Computed values

Calculations on ZrS [P4/nmm] with LDA yield a N(E) within ~0.2 eV of EF of 0.652 states/eV per atom.
With TASK, we obtain for MgScNS [P4/mmm] a computed band gap Eg of 1.4 eV.
Calculations on CaIn2Se4 [I422] with optB88-vdW yield a formation enthalpy of -0.9 eV atom⁻¹.
With vdW-DF3-opt2, we obtain for RbAgS [P63/mmc] a formation enthalpy of -0.7 eV atom⁻¹.
Calculations on Y2Sc6O [Fm-3m] with PBEsol (remark: without LO-TO splitting) yield an ω_max(Γ) of 354 cm^-1.
Calculations on ordered In0.75Al0.25P [R3m] with PBEsol yield an a of 4.083 Å, a c of 40.03 Å, a density of 4.269 g/cm3, an average nearest-neighbor distance ⟨dNN⟩ of 2.472 Å, a minimum first-shell distance around P of 2.358 Å and a longest P–neighbour distance in the first coordination sphere of 2.556 Å.
With PBEsol, we obtain for Co2N (dicobalt nitride) [Pnnm] (+1.8% shear strain between [010] and [100]) a N(E) within ~0.2 eV of EF of 0.876 states/eV per atom, a strain energy of 1.434 meV atom⁻¹ and a shear stress σs of 2.903 GPa.
With BEEF-vdW, we obtain for V3Co4Zn [R-3m] a N(E) within ~0.2 eV of EF of 0.774 states/eV per atom, a spin polarization P close to the Fermi level of 85.79 % and a largest local magnetic moment (spin contribution) of 1.176 Bohr magnetons.
With r2SCAN-L, we obtain for Ta3NbC2N2 [Pmm2] a computed band gap Eg of 0.0 eV.
With HISS+SOC, we obtain for Li2GeI4 [C2/m] (on the lattice of Li2SnI4) a computed band gap Eg of 3.0 eV.
With evGW@r2SCAN, we obtain for BaGeAs2O8 [C2/m] (-1% biaxial strain in the (001) plane) a computed Eg^dir of 6.971 eV.
Calculations on TiRh2Al3 [P4/mmm] with HSE06 yield a frequency of the lowest Γ-point optical mode (negative values denote imaginary frequencies) of 117.4 cm^-1.